DFT results

- spinel CdAl2O4 in Fd-3m: GGA-PBEsol static dielectric constant 9.4